{"compound": "β-Si₃N₄", "space_group": "No. 176", "system": "Hf-B pair (Hf_Si–B_Si), charge -1, C1 but nearly Cs symmetry, local vibrational mode: the 3rd highest of 3, in a phonon gap", "method": "RPBE at r²SCAN's lattice", "remark": "its lab check passed, but had no case like this; may lie within the host's longitudinal optical band", "harmonic vibrational wavenumber [cm⁻¹]": 764}
{"compound": "OH-terminated α-cristobalite SiO₂(101) with 4.9 single Si-OH groups per nm²", "system": "band of the bend of OH bonded to Hf and Zr (mixed with the Hf-O stretch of OH bonded to Hf and Zr; the lower in wavenumber of 2 such; one mode per cell) at the reacting site after the step Hf-O-H* + ZrCl4 → Hf-O-ZrCl3* + HCl (earlier: HfCl4 binds at O-H and loses Cl as HCl, then H2O replaces the grafted group's Cl with OH, releasing HCl (three times)), slab model with a cell area of 1.6 nm²", "method": "rev-vdW-DF2", "remark": "such values missed their lab check in r2SCAN+rVV10; the product may have lower forms", "ω_harm [cm⁻¹]": 461}
{"compound": "otherwise clean Si(001)-2×1", "system": "band of the twist of SiH2 bonded to Ge and Si (one mode per cell) at the reacting site before the step SiH2* → SiH* + H* (bridging neighbouring atoms of two dimers in one row (Si and Ge)), 2.4 nm² cell", "method": "rev-vdW-DF2", "ω_harm [cm⁻¹]": 556}
{"compound": "monoclinic HfO₂", "space_group": "No. 14", "system": "Cu-Si pair (Cuᵢ–Si_Hf), charge +3, C1 symmetry, local vibrational mode: the only one, mainly a stretch of O-Si", "method": "RPBE at r²SCAN's lattice", "remark": "its lab check passed, but had no case like this; may lie within the host's longitudinal optical band", "harmonic vibrational wavenumber [cm⁻¹]": 831}